First-principles data

Compound  Case  Method  Remark  Harmonic wavenumber [1/cm]  Harmonic wavenumber with deuterium substituted for hydrogen [1/cm]
bare Mo(110)  band of the symmetric Mo-C stretch of CH bonded to two C and two Mo (mixed with the Mo-C stretch of CH bonded to two C and Mo; skeletal bend at CH bonded to two C and two Mo; one mode per cell) at the reacting site before the step C5H5* → C5H4* + H* (earlier: Cp is adsorbed alone), 1.1 nm² cell  r2SCAN+rVV10  such values missed their lab check in r2SCAN+rVV10  356  348